Calculated properties

[HISS + one-dimensional multiphonon theory with HSE06 coupling] β-gallium(III) oxide (space group C2/m), K on the Ga site, 6-fold O-coordinated Ga site, mean distance 2.00 Å, total magnetic moment 1 μB for q = -1 and 0 μB for q = -2 (remark: one charge is never the lowest (negative U); such values missed their lab check badly, and real capture can be far faster): electron trapping cross-section at room temperature, direct multiphonon mechanism, trap charge -1 before capture = 5.7e-24 cm²
[DD-r2SCAN + one-dimensional multiphonon theory with HSE06 coupling] gallium arsenide (GaAs), Ta interstitial defect, spin-polarized, total moment 3 μB at charge state +2 and 2 μB at charge state +1 (remark: from an extrapolated curve; other routes probably dominate; such values missed their lab check badly, and real capture can be far faster): electron trapping cross-section at room temperature, direct multiphonon mechanism, trap charge +2 before capture = 2.7e-16 cm²
[DD-r2SCAN + one-dimensional multiphonon theory with HSE06 coupling] HfZrO4 (space group Pc), Si on Hf's site, net spin 1 μB at charge -1 and 0 μB at charge -2 (remark: a lower electronic state was found; such values missed their lab check badly, and real capture can be far faster): electron trapping cross-section at room temperature, direct multiphonon mechanism, trap charge -1 before capture = 9e-17 cm²
[HISS + one-dimensional multiphonon theory with HSE06 coupling] alpha-Al2O3 (space group R-3c), Si on Al's site, net spin 1 μB at charge -2 and 0 μB at charge -3 (remark: one vibration describes it poorly; such values missed their lab check badly, and real capture can be far faster): electron trapping cross-section at room temperature, direct multiphonon mechanism, trap charge -2 before capture = 4.7e-23 cm²
[HISS + one-dimensional multiphonon theory with HSE06 coupling] wurtzite ZnO (space group P63mc), Si on Zn's site next to a vacancy of O, net spin 1 μB at charge +3 and 0 μB at charge +2 (remark: one charge is never the lowest (negative U); the pair isn't bound at some charges; from an extrapolated curve; near or past the s-wave limit, so it only shows fast capture; such values missed their lab check badly, and real capture can be far faster): electron trapping cross-section at room temperature, direct multiphonon mechanism, trap charge +3 before capture = 1.2e-12 cm²
[HSE06 + one-dimensional multiphonon theory] gallium nitride (GaN), Cd–vacancy defect pair (Cd_Ga–V_Ga), spin-polarized, total moment 1 μB at charge state +1 and 0 μB at charge state 0 (remark: the same atoms are lower as another defect; other routes probably dominate; depends on where the coupling is taken; such values missed their lab check badly, and real capture can be far faster): electron trapping cross-section at room temperature, direct multiphonon mechanism, trap charge +1 before capture = 8.8e-24 cm², electron trapping cross-section at 150 K, direct multiphonon mechanism, trap charge +1 before capture = 1.2e-24 cm², electron trapping cross-section at 450 K, direct multiphonon mechanism, trap charge +1 before capture = 8e-23 cm², electron trapping coefficient at room temperature via direct multiphonon emission, trap charge state +1 prior to capture = 2.3e-16 cm³/s, Eσ for electron capture near 300 K, initial charge state q = +1 = 0.12 eV
[r2SCAN + one-dimensional multiphonon theory with HSE06 coupling] 4H-SiC (space group P63mc), Si on C's site next to a vacancy of C, on the quasi-cubic site of C and the quasi-cubic site of C, net spin 0 μB at charge +2 and 1 μB at charge +1 (remark: such values missed their lab check badly, and real capture can be far faster): direct nonradiative multiphonon hole capture cross section at room temperature, initial charge state +1 = 9.6e-18 cm²
[HISS + one-dimensional multiphonon theory with HSE06 coupling] monoclinic hafnia (space group P2_1/c), La–Cu defect pair (La_Hf–Cu_i), net magnetization 0 μB (q = 0), 1 μB (q = -1), metastable geometry for q = 0 (remark: one charge is never the lowest (negative U); from an extrapolated curve; such values missed their lab check badly, and real capture can be far faster): electron trapping cross-section at room temperature, direct multiphonon mechanism, trap charge 0 before capture = 8.3e-15 cm²
[r2SCAN + one-dimensional multiphonon theory with HSE06 coupling] beta-silicon nitride, vacancy–H defect pair (V_Si–H_i), spin-polarized, total moment 1 μB at charge state 0 and 0 μB at charge state -1 (remark: from an extrapolated curve; near or past the s-wave limit, so it only shows fast capture; such values missed their lab check badly, and real capture can be far faster): direct nonradiative multiphonon hole capture cross section at room temperature, initial charge state -1 = 3.9e-13 cm²
[r2SCAN + one-dimensional multiphonon theory with HSE06 coupling] bixbyite indium(III) oxide (space group Ia-3), C–H defect pair (C_O–H_i), net magnetization 0 μB (q = +3), 1 μB (q = +2), metastable geometry for q = +3 (remark: it has rearranged away from the named sites; one charge is never the lowest (negative U); from an extrapolated curve; other routes probably dominate; such values missed their lab check badly, and real capture can be far faster): electron trapping cross-section at room temperature, direct multiphonon mechanism, trap charge +3 before capture = 2.6e-15 cm²
[HSE06 + one-dimensional multiphonon theory] monoclinic zirconium dioxide, As on the O site, oxygen site having 4 zirconium neighbours, mean distance 2.21 Å, excess of spin-up over spin-down worth 0 μB at charge +3 and 1 μB at charge +2, charge +2 relaxed to a metastable form (remark: it has rearranged away from the named sites; one charge is never the lowest (negative U); from an extrapolated curve; near or past the s-wave limit, so it only shows fast capture; such values missed their lab check badly, and real capture can be far faster): electron trapping cross-section at room temperature, direct multiphonon mechanism, trap charge +3 before capture = 8.2e-13 cm², electron trapping cross-section at 150 K, direct multiphonon mechanism, trap charge +3 before capture = 1.7e-12 cm², electron trapping cross-section at 450 K, direct multiphonon mechanism, trap charge +3 before capture = 5.2e-13 cm², electron trapping coefficient at room temperature via direct multiphonon emission, trap charge state +3 prior to capture = 5.5e-06 cm³/s, Eσ for electron capture near 300 K, initial charge state q = +3 = -0.03 eV
[HISS + one-dimensional multiphonon theory with HSE06 coupling] silicon (Si), Sn–C defect pair (Sn_Si–C_i), spin-polarized, total moment 1 μB at charge state +1 and 0 μB at charge state 0 (remark: other routes probably dominate; such values missed their lab check badly, and real capture can be far faster): electron trapping cross-section at room temperature, direct multiphonon mechanism, trap charge +1 before capture = 7.2e-24 cm², direct nonradiative multiphonon hole capture cross section at room temperature, initial charge state 0 = 1.9e-17 cm²
[r2SCAN + one-dimensional multiphonon theory with HSE06 coupling] alpha-quartz silica (space group P3_221), Mg–P defect pair (Mg_Si–P_Si), spin-polarized, total moment 1 μB at charge state 0 and 0 μB at charge state -1 (remark: from an extrapolated curve; other routes probably dominate; such values missed their lab check badly, and real capture can be far faster): direct nonradiative multiphonon hole capture cross section at room temperature, initial charge state -1 = 3.8e-16 cm²
[HISS + one-dimensional multiphonon theory with HSE06 coupling] rutile GeO2 (space group P42/mnm), Sc on Ge's site, net spin 1 μB at charge 0 and 0 μB at charge -1 (remark: from an extrapolated curve; near or past the s-wave limit, so it only shows fast capture; such values missed their lab check badly, and real capture can be far faster): direct nonradiative multiphonon hole capture cross section at room temperature, initial charge state -1 = 4.2e-13 cm²
[DD-r2SCAN + one-dimensional multiphonon theory with HSE06 coupling] InGaZnO4 (space group P2/m), Li on Zn's site next to Sn on Ga's site, with its cations ordered, net spin 1 μB at charge +1 and 0 μB at charge 0 (remark: other routes probably dominate; such values missed their lab check badly, and real capture can be far faster): electron trapping cross-section at room temperature, direct multiphonon mechanism, trap charge +1 before capture = 3.9e-24 cm²